Simulation summary

Compound, Space group, Case, Method, Remark, Result
hafnium orthosilicate (HfSiO₄), #141, "F-P pair (F_{O}–P_{Si}), defect charge of 0", r2SCAN, such values missed their lab check, "initial-state O 1s binding-energy shift from the perfect crystal (mean over 2 atoms 3.8 Å from the defect's centre, the lower in value of 2 sorts there) -0.25 eV; initial-state O 1s binding-energy shift from the perfect crystal (one atom 3.8 Å from the defect's centre, the higher in value of 2 sorts there) -0.03 eV; initial-state O 1s binding-energy shift from the perfect crystal (one atom 5.3 Å from the defect's centre, the lower in value of 2 sorts there) -0.51 eV; initial-state O 1s binding-energy shift from the perfect crystal (one atom 5.3 Å from the defect's centre, the higher in value of 2 sorts there) 0.19 eV"
monoclinic hafnia, -, "S-Sr pair (S_{O}–Sr_{Hf}), O site (3 × Hf, 2.04–2.14 Å), q = 0", r2SCAN, such values missed their lab check, "initial-state O 1s binding-energy shift from the perfect crystal (one atom 3.2 Å from the defect's centre, the 2nd highest in value of 3 sorts there) 0.20 eV; initial-state O 1s binding-energy shift from the perfect crystal (one atom 3.2 Å from the defect's centre, the highest in value of 3 sorts there) 0.26 eV; initial-state O 1s binding-energy shift from the perfect crystal (one atom 3.4 Å from the defect's centre) -0.15 eV; initial-state O 1s binding-energy shift from the perfect crystal (one atom 3.5 Å from the defect's centre) -0.40 eV; initial-state O 1s binding-energy shift from the perfect crystal (one atom 3.6 Å from the defect's centre) 0.45 eV; initial-state O 1s binding-energy shift from the perfect crystal (one atom 3.8 Å from the defect's centre) -0.33 eV"
rhombohedral LAO, -, "Ca-vacancy pair (Ca_{La}–V_{O}), defect charge of +1", r2SCAN, such values missed their lab check, initial-state O 1s binding-energy shift from the perfect crystal (one atom 4.0 Å from the defect's centre) 0.04 eV; initial-state O 1s binding-energy shift from the perfect crystal (mean over 2 atoms 4.2 Å from the defect's centre) 0.41 eV
ordered Hf₀.₅Zr₀.₅O₂, #7, "Mg-Y pair (Mg_{Hf}–Y_{Zr}), ferroelectric orthorhombic phase with alternating (001) planes of Hf and Zr, q = -1", r2SCAN, such values missed their lab check, initial-state O 1s binding-energy shift from the perfect crystal (one atom 1.2 Å from the defect's centre) 2.12 eV; initial-state O 1s binding-energy shift from the perfect crystal (one atom 2.0 Å from the defect's centre) 1.95 eV; initial-state O 1s binding-energy shift from the perfect crystal (one atom 2.1 Å from the defect's centre) -0.58 eV; initial-state O 1s binding-energy shift from the perfect crystal (one atom 2.2 Å from the defect's centre) -0.43 eV; initial-state O 1s binding-energy shift from the perfect crystal (one atom 2.7 Å from the defect's centre) -0.43 eV; initial-state O 1s binding-energy shift from the perfect crystal (one atom 2.8 Å from the defect's centre) -0.22 eV
corundum (aluminum oxide), -, "Hf-H pair (Hf_{Al}–Hᵢ), defect charge of -2", r2SCAN, such values missed their lab check, initial-state O 1s binding-energy shift from the perfect crystal (one atom 3.1 Å from the defect's centre) -0.52 eV; initial-state O 1s binding-energy shift from the perfect crystal (one atom 3.5 Å from the defect's centre) -1.08 eV; initial-state O 1s binding-energy shift from the perfect crystal (one atom 4.9 Å from the defect's centre) -1.18 eV
cubic Y2O3, Ia-3, "Ca on Y's site, charge -1, on the Y site with 6 O at 2.28 Å", r2SCAN, such values missed their lab check, initial-state O 1s binding-energy shift from the perfect crystal (mean over 6 atoms 2.4 Å from the defect's centre) -0.55 eV
monoclinic zirconium dioxide, #14, "Cl-La pair (Cl_{O}–La_{Zr}), O site (3 × Zr, 2.05–2.16 Å), q = +2", r2SCAN, such values missed their lab check, "initial-state O 1s binding-energy shift from the perfect crystal (one atom 3.3 Å from the defect's centre, the lower in value of 2 sorts there) 0.42 eV; initial-state O 1s binding-energy shift from the perfect crystal (one atom 3.3 Å from the defect's centre, the higher in value of 2 sorts there) 0.59 eV; initial-state O 1s binding-energy shift from the perfect crystal (one atom 3.6 Å from the defect's centre, the lower in value of 2 sorts there) 0.23 eV; initial-state O 1s binding-energy shift from the perfect crystal (one atom 3.6 Å from the defect's centre, the higher in value of 2 sorts there) 0.57 eV; initial-state O 1s binding-energy shift from the perfect crystal (one atom 3.7 Å from the defect's centre) 0.29 eV; initial-state O 1s binding-energy shift from the perfect crystal (one atom 3.8 Å from the defect's centre) 0.21 eV"
hexagonal lanthana, -, "Si-Y pair (Si_{La}–Y_{La}), defect charge of +1", r2SCAN, such values missed their lab check, initial-state O 1s binding-energy shift from the perfect crystal (one atom 4.9 Å from the defect's centre) 0.00 eV; initial-state O 1s binding-energy shift from the perfect crystal (one atom 5.3 Å from the defect's centre) -0.29 eV